DD-PBE0 on HSE06 geometries run on diamond cubic silicon, Zn_Si–S_Si complex, charge +1, spin 1/2, about Cs symmetry, nucleus: Si with 4 Si at 2.35 to 2.37 Å, 2.36 Å from the atom with the most spin, mean of 2 alike (remark: probably depends on the cell's size; the isotropic part lacks core polarization) finished: isotropic part of the ²⁹Si hyperfine tensor = -5.43 MHz, b(²⁹Si) (A∥ = a + 2b) = -4.72 MHz
HSE06 hybrid DFT run on quartz (silica) (space group P3₂21), Sn_Si–Hf_Si complex, charge +1, spin 1/2, about C1 symmetry, nucleus: Si with 4 O at 1.59 to 1.63 Å, 3.71 Å from the atom with the most spin, mean of 2 alike (remark: the isotropic part lacks core polarization) finished: isotropic part of the ²⁹Si hyperfine tensor = 1.56 MHz, b(²⁹Si) (A∥ = a + 2b) = -0.38 MHz
PBEsol on HSE06 geometries run on 4H-silicon carbide, vanadium substituting for silicon adjacent to a silicon-on-carbon antisite defect, 4H polytype, charge -1, spin 1, on the quasi-cubic site of C and the quasi-cubic site of Si, about C3v symmetry, nucleus: Si with 4 C at 1.89 to 1.91 Å, 4.33 Å from the atom with the most spin (remark: the isotropic part lacks core polarization) finished: isotropic part of the ²⁹Si hyperfine tensor = 1.20 MHz, b(²⁹Si) (A∥ = a + 2b) = 0.10 MHz
r2SCAN on HSE06 geometries run on β-silicon nitride, Hf_Si–Hf_Si complex, charge -1, spin 1/2, about C1 symmetry, nucleus: Si with 4 N at 1.64 to 1.74 Å, 3.1 Å from the atom with the most spin (remark: the isotropic part lacks core polarization) finished: isotropic part of the ²⁹Si hyperfine tensor = -63.9 MHz, b(²⁹Si) (A∥ = a + 2b) = -3.23 MHz